Calculated properties

| Formula | Symmetry | System | Functional | Remark | Result | lab value |
|---|---|---|---|---|---|---|
| In2TeS | R-3m | at 1.5 GPa | WC | - | average DOS within approximately ±0.2 eV of the Fermi level 0.456 states/eV per atom; mean magnitude of the group velocity on the Fermi surface 7.709 10⁵ m/s | - |
| θ-aluminum oxide | C2/m, no. 12 | -1.6% equibiaxial strain in (001) | DFT-LDA | - | average electron effective mass 0.39 m_e | - |
| Janus SnSSe | P3m1, no. 156 | P3m1 ordering, 50% unlike pairs | rev-vdW-DF2 | - | total energy with respect to the P3m1 configuration with 20% unlike-atom pairs 2.370 meV/atom | - |
| Fe2PtNi | Pmm2 | - | DFT (PBEsol) | - | a 2.605 Å; lattice constant b 4.175 Å; c-axis lattice parameter 4.478 Å; density 12.46 g/cm3; mean nearest-neighbour distance 2.531 Å; shortest Fe nearest-neighbour distance 2.503 Å | - |
| RbClF2 | R-3m | - | PET-MAD-S 1.6 (machine-learned potential) | without LO-TO splitting | top zone-centre optical mode 464 1/cm | - |
| KLiMn₃S₆ | C2, no. 5 | at a pressure of 12 GPa | DFT (PBEsol) | doubtful | a 5.175 Å; lattice constant b 9.691 Å; c-axis lattice parameter 6.805 Å; density 4.224 g/cm3; mean nearest-neighbour distance 2.273 Å; average of the 3 shortest interatomic distances from the S site 2.236 Å | - |
| Gd₂Mn₂Al | Cmce, no. 64 | - | PBE+U | - | volume 21.4 A^3/atom | - |
| TmLa | P-6m2, no. 187 | - | DFT (PBE) | - | magnetic moment per atom 0.56 Bohr magnetons per atom | - |
| rock-salt TiN | Fm-3m | - | DFT (PBE) | - | bulk modulus 276 GPa | bulk modulus = 292 GPa |
| W2MoSi6 | C2/m | - | BLYP | doubtful | average DOS within approximately ±0.2 eV of the Fermi level 0.084 states/eV per atom | - |
| platinum(IV) oxide | - | 2D sheet | HSE06@PBE | - | ionization potential 8.15 eV | - |
| LaIr3Si2 | P6/mmm | - | DFT (PBE) | - | average DOS within approximately ±0.2 eV of the Fermi level 0.318 states/eV per atom | - |
| LaAgTi₂O₆ | P4/mmm, no. 123 | +2.4% equibiaxial strain in (001) | DFT (PBEsol) | - | volume 11.9 A^3/atom | - |
| KBiHf2O6 | P4/mmm | - | MS2 | - | calculated direct gap Eg,dir 3.032 eV | - |
| HfNbTiO₆ | P3m1, no. 156 | - | DFT (PBEsol) | doubtful: it includes the strain energy of another functional's geometry | enthalpy of formation -3.07 eV atom⁻¹ | - |
| GaAlAsSb | P3m1, no. 156 | - | PET-OMat-S (machine-learned potential) | - | bulk modulus 54 GPa | - |